- ZnGa4As4S [#160]: r²SCAN+rVV10 formation energy -0.5 eV atom⁻¹
- yttrium scandium oxide (YScO3) [#73]: PBE0 atomic volume 13 Å³/atom